Calculated properties

Si: silicon with 2 C and 1 Ni added, and 1 Si removed, structure 7ec947
functional: PBEsol
energy relative to the initial configuration: 0.94 eV